Calculated properties

[DD-PBE0 on HSE06 geometries] 4H-SiC in P63mc, N on C's site next to a vacancy of Si, 4H polytype, charge -2, spin 1/2, on the hexagonal site of C and the quasi-cubic site of Si, about C1 symmetry, nucleus: Si with 4 C at 1.83 to 1.90 Å, 1.83 Å from the atom with the most spin, the higher in isotropic coupling's size of 2 such (remark: the isotropic part lacks core polarization): Fermi-contact hyperfine coupling a for silicon-29 = 29.2 MHz, A_dip(²⁹Si) (A∥ = A_iso + 2A_dip) = 0.51 MHz